NiPdGe2 in Pmn21 | DFT (PBEsol) | N(E) within ~0.4 eV of E<sub>F</sub>: 0.308 states/eV per atom | NiGe–PdGe mixing energy (Pnma endmembers as reference): 41.26 meV atom⁻¹
ZrPd2Au in I4/mmm, (100) surface, 4.0 Å film | HSE06 hybrid DFT | workfunction: 4.51 eV
ordered BaPdSe<sub>1.5</sub>S<sub>0.5</sub> in Pm | evGW0@PBEsol | calculated E<sub>gap</sub>: 0.77 eV
CsNaCuP in P21/m, Sn substituting for P, 1 in 8 | r2SCAN meta-GGA | calculated width of the largest electronic gap close to E<sub>F</sub>: 0.425 eV | calculated energy gap between occupied and unoccupied states: 0.152 eV
Mg<sub>8</sub>Bi in I4/mmm | SCAN | N(E) within ~0.4 eV of E<sub>F</sub>: 0.384 states/eV per atom
GdSbO<sub>4</sub> in P2/c | HLE17 | highest spin moment of any atom: 6.656 μ_B
Au<sub>2</sub>Sn in I4/mmm, (101) slab, thickness t = 10.2 Å | DFT (PBEsol) | N(E) within ~0.2 eV of E<sub>F</sub>: 0.337 states/eV per atom
IrNi<sub>4</sub> in I4/m, (110) slab, thickness t = 11.9 Å | optPBE-vdW | calculated E<sub>gap</sub>: 0.00 eV